Calculated properties

Within r²SCAN+rVV10, indium tin iodide (InSn$_{2}$I$_{5}$) in #140 is found to have an electron effective mass m$_{n}$* (density of states) of 0.88 m0, a conduction-band effective DOS at 300 K of 2.1e+19 cm⁻³, an energy offset of the second conduction band from the first of 0.61 eV, a m$_{h}$ of 0.72 m0, a density-of-states mass m$_{d}$* for holes of 2.3 m0 and a VB effective density of states at 300 K of 8.8e+19 cm⁻³. Within DFT (r2SCAN), NiRu$_{3}$As$_{6}$P$_{2}$ in #10 is found to have a formation energy from the elements of -0.4 eV atom⁻¹. scandium iridium silicide (Sc$_{3}$Ir$_{5}$Si$_{2}$) in #127 was studied in DFT (r2SCAN), where its formation energy from the elements equals -1.0 eV atom⁻¹. strontium tin germanide (Sr$_{8}$Sn$_{2}$Ge) in #12 was studied in DFT (r2SCAN), where its calculated band gap E$_{g}$ equals 0.0 eV. lanthanum nickel aluminum phosphide (La$_{2}$Ni$_{4}$AlP$_{3}$) in #115 was studied in DFT (r2SCAN), where its real part of the dielectric function at 633 nm equals 4.7 and its ε$_{2}$ at 633 nm equals 13. Within r²SCAN+U, rubidium potassium vanadium fluoride (Rb$_{2}$KV$_{2}$F$_{7}$) in #139 is found to have an electric field gradient V$_{zz}$ at Rb of -0.97 ×10²¹ V/m², a (V$_{xx}$ − V$_{yy}$)/V$_{zz}$ at the Rb site of 0.00, a magnitude of the Rb quadrupole coupling constant of 3.13 MHz, a highest NQR transition frequency for Rb of 1.57 MHz, an electric field gradient V$_{zz}$ at K of 0.174 ×10²¹ V/m² and a (V$_{xx}$ − V$_{yy}$)/V$_{zz}$ at the K site of 0.00. Within r²SCAN+rVV10 shifted to the HSE06 gap, Se2F in P1 is found to have a refractive index at 589 nm at 30° to the c axis of 2.38, a RI at 589 nm (almost normal to the bc plane) of 2.88 and a refractive index at 589 nm for light polarized at 53° to b of 4.66. RbK2PbCl5 in Immm, No. 71 was studied in r²SCAN+SOC, where its energy separation of the spin-split valence bands equals 0.00 meV, its coefficient α of the SOC-induced valence-band spin splitting equals 0.00 eV Å, its CB spin splitting equals 0.00 meV and its spin-splitting parameter α of the conduction band equals 0.00 eV Å.